Calculated properties

According to PET-MAD-S 1.6 (machine-learned potential), monoclinic ordered In0.25Ga0.25Al0.5P0.5Sb0.5 (space group P2, monoclinic) has a cell volume per atom of 25.9 A^3/atom. According to PBEsol, Cu3AuI4 (space group P-43m) has a ne − no of 0.000.